First-principles data

HSE06 predicts that Ga on Al's site next to Zn on Al's site in alpha-Al2O3 [R-3c] (charge 0, spin 1/2, about C1 symmetry, nucleus: Al with 6 O at 1.85 to 1.96 Å, 1.92 Å from the atom with the most spin) (remark: HSE06, which gave the structure, may spread the hole too far) has a quadrupole coupling constant C<sub>Q</sub>(²⁷Al) of 3.70 MHz, a quadrupolar asymmetry parameter η<sub>Q</sub> of 0.74, a site spin magnetisation (Voronoi-cell integration) of -0.005 electrons, a s-orbital spin population in the atom's PAW sphere of -0.002 electrons, an integrated p spin density inside the atomic PAW sphere of -0.003 electrons and a d contribution to the site's PAW-sphere spin magnetisation of -0.001 electrons.
HSE06 predicts that a Li–Li defect pair (Li<sub>Al</sub>–Li<sub>Al</sub>) in AlN (charge -1, spin 1/2, about C1 symmetry, nucleus: Al with 4 N at 1.86 to 1.95 Å, 1.95 Å from the atom with the most spin) (remark: the ground state is unsure) has a quadrupole coupling constant C<sub>Q</sub>(²⁷Al) of 8.13 MHz, a quadrupolar asymmetry parameter η<sub>Q</sub> of 0.64, a site spin magnetisation (Voronoi-cell integration) of 0.006 electrons, a s-orbital spin population in the atom's PAW sphere of -0.001 electrons and a d contribution to the site's PAW-sphere spin magnetisation of 0.003 electrons.